SrMgAgSi<sub>2</sub> (I-4m2)
functional: PBEsol
calculated energy band gap: 0.00 eV